Computed values

a-InGaZnO (In:Ga:Zn = 10:1:1), H atom (neighbours In at 1.89 Å (which has 4 O), In at 2.13 Å (5 O); nearest O at 2.48 and 2.48 Å) at an O vacancy holding one H (charge -1; as H on metal; the missing O was bonded to 3 In and 1 Ga; nearest metals In at 1.8 Å, Ga at 1.9 Å, In at 2.4 Å, In at 2.8 Å and In at 3.4 Å) by HSE06 on r2SCAN geometries (remark: such values missed their lab check, which had only other elements; a learned potential made the glass; it may ionize in a larger cell; metals trap two of the electrons, and in HSE06 such forms are almost never as stable as charge +1) → ²H C_Q 0.035 MHz, quadrupolar asymmetry parameter ηQ 0.57
a-InGaZnO (In:Ga:Zn = 2:1:3), O atom (bonded to 2 In and 2 Zn at 2.00 to 2.14 Å), defect-free, melt-quenched sample 7 by LAK on r2SCAN geometries (remark: such values missed their lab check; a learned potential made the glass; the sign means little, as η is near 1) → C_Q (e²qQ/h) of ¹⁷O -2.79 MHz
O₂(ad) → 2 O(ad) on Rh(211) (EtCp precoverage: 1.7 nm⁻²), 1.78 nm² of surface per periodic cell by optB88-vdW//rev-vdW-DF2 (remark: the same calculation in rev-vdW-DF2 missed its lab check on clean surfaces' barriers; it may split as it lands) → intrinsic activation energy of the surface step, from the adsorbed reactant 0.13 eV
2H-MoTe2 (P63/mmc) with Sb on 6.25% of the Te sites (1.6×10²¹ cm⁻³), bulk layered crystal, periodic array of neutral dopants, at the undoped r2SCAN+rVV10 lattice, no spin-orbit coupling by HSE06 on r2SCAN+rVV10 geometries (remark: not checked against measurements; its carriers are neither clearly free nor bound) → EC(doped) − EC(undoped) with the host cores aligned 0.062 eV, remaining spectral weight at the bottom of the conduction band 96 %, percentage contribution of antimony to the conduction band minimum (CBM) 1.2 %
Zn on Si's site near the interface of pseudomorphic Si0.75Ge0.25 on Si(001), 2.0 Å on the Si side of interface 1, site bonded to 4 Si atoms by HSE06 (remark: one site in one model; this method missed its lab check) → Et − Ev (0/-1), Si₀.₇₅Ge₀.₂₅ 0.04 eV, depth of the (0/-1) level below the Si₀.₇₅Ge₀.₂₅ conduction band minimum 0.87 eV, (0/-1) charge transition level above the Si VBM 0.30 eV, trap depth below the Si conduction band, 0/-1 transition 0.83 eV, Et − Ev (-1/-2), Si₀.₇₅Ge₀.₂₅ 0.41 eV, depth of the (-1/-2) level below the Si₀.₇₅Ge₀.₂₅ conduction band minimum 0.51 eV
amorphous Ga-Zn mixed oxide with a molar Ga-to-Zn ratio of 2:1, Ga atom (bonded to 4 O; 3.90 Å from the defect) at interstitial H (charge -1; as H on metal; nearest metals Ga at 1.6 Å, Zn at 2.1 Å, Zn at 2.8 Å, Ga at 2.9 Å and Zn at 3.5 Å) by r²SCAN (remark: not checked against measurements; a learned potential made the glass; usually not the lowest form at this charge; includes a lasting rearrangement of the glass; without the cell's charged background, about 0.2 eV higher per unit of positive charge; with the core hole its sign may differ) → Ga 1s binding energy shift in the initial-state approximation, relative to the Ga mean in the pristine film 0.10 eV, initial-state Ga 1s core-level binding energy shift relative to the same atom in the defect-free structure -0.03 eV
monoclinic HfO2 [P21/c], Nb on Hf's site next to interstitial F, charge -1, spin 1/2, about C1 symmetry, nucleus: Nb with 7 O at 2.02 to 2.35 Å and 1 F at 2.50 Å, part of the defect and with the most spin by HSE06 (remark: transition-metal guests' couplings missed their lab check; much of the isotropic part may be the PAW potential's error; the PAW potential put a test molecule's isotropic part far off; the orbital term is left out, and may be large) → ⁹³Nb principal hyperfine coupling constant of smallest magnitude -115 MHz, ⁹³Nb principal hyperfine coupling constant of intermediate magnitude -289 MHz, ⁹³Nb principal hyperfine coupling constant of largest magnitude -484 MHz, core-polarisation (CP) term in the isotropic HFCC of niobium-93 -50.4 MHz
H-terminated Si(110) (one H per surface Si atom), etch step (*Si)(*SiH)SiCl2 + HCl(g) → (*Si)SiCl3 + *SiH2 (HCl breaking the Si-Si chain bond; once the site has reacted with 1 HCl), computational cell spanning 1.25 nm² in the surface plane by r2SCAN+rVV10 (remark: not checked against measurements) → adsorption energy E_ads before reaction (negative = exothermic) -0.25 eV
amorphous InGaZnO4 with 6.9 OH per nm², reaction OH* + NH3 → NH2* + H2O (surface group's replacement), 1.16 nm² cell by HSE06-D3(BJ)//r2SCAN+rVV10 (remark: not checked against measurements; one patch of a glass that a learned potential made) → adsorption energy E_ads of the reactant (negative = exothermic) -0.95 eV, reaction energy from separated reactants to separated products 0.25 eV, energy of reaction with all products still adsorbed, relative to the isolated reactants -0.75 eV, energy of desorption of the volatile reaction product 1.00 eV
one Ga atom on free-standing monolayer 1T-PtSe2 with one Pt vacancy by HSE06+rVV10 on r2SCAN+rVV10 geometries (remark: not checked against measurements; a trap on the path costs more to leave; from below, a trap on the path costs more to leave; leaving the opening costs more) → penetration barrier from above, relative to the landing site 0.10 eV, penetration barrier from below, relative to the landing site 1.55 eV
hexagonal BN, (C_{B} + V_{N}) complex, at the measured lattice, charge +1, spin 1/2, about C2v symmetry, nucleus: B with 3 N at 1.42 to 1.48 Å, 2.42 Å from the atom with the most spin, mean of 2 alike by PBEsol on HSE06 geometries → ¹¹B isotropic HFCC 24.6 MHz, b(¹¹B) (A∥ = a + 2b) 3.06 MHz, ¹¹B nuclear quadrupole coupling eQV_zz/h 3.35 MHz, net spin within the atom's Voronoi cell 0.025 electrons
Al₃Zr [No. 139], unsupported (101) film with a thickness of 1.22 nm, made, D0_23 structure, 25-layer slab, both surfaces Al-terminated, cut plane 0.49 Å above the next Al layer by r²SCAN (remark: not checked against measurements) → energy per atom relative to the bulk crystal at 0 K (excess atoms referenced to Al metal) 0.339 eV per atom, surface energy per nominal area at 0 K (excess atoms referenced to Al metal) 1.92 J m⁻²